Calculated properties

According to r2SCAN molecular dynamics, one impact of a neutral 15 eV Ar atom on (100) face of MgO with no adsorbed species (incident along the normal, aimed at a point 0.1 Å from the highest atom, which is O, on a line that passes 0.09 Å from O at the top and 0.10 Å from Mg 2.1 Å below the top, slab at 0 K, depths below the host's highest atom, negative above it) (remark: one trajectory, not a mean) has a depth z of the projectile 76.3 fs into the simulation of -1.71 Å, a depth z of the projectile 94.1 fs into the simulation of -2.36 Å, a depth z of the projectile 109.1 fs into the simulation of -2.96 Å, a depth z of the projectile 124.1 fs into the simulation of -3.59 Å and a depth z of the projectile 139.1 fs into the simulation of -4.21 Å. At the PBEsol level, diffusion of the substitutional Ru–Al-vacancy pair along the Σ3 (112)[1-10] STGB of CsCl-type RhAl (remark: not checked against measurements; the defect's lowest form includes an antisite, and might come apart; a path might leave an antisite behind; not relaxed in its magnetic state; a lower path may exist) shows a lowest-direction migration energy relative to bulk of -0.90 eV and a migration barrier in the easiest direction minus the bulk's, plus the segregation energy of -1.96 eV.